{"formula": "(02-21) Rh2Te6O15 surface", "sg": "R-3", "xc": "r2SCAN+rVV10", "E_vac − E_VBM [eV]": 5.08}
{"formula": "V-In-Sn compound V3In2Sn5", "sg": "Cmce", "xc": "r²SCAN", "density [g/cc]": 7.11, "energy above the convex hull of competing phases [meV atom⁻¹]": 61, "atomization energy per atom [eV atom⁻¹]": 3.54, "density of states at the Fermi level [per eV per atom]": 0.24}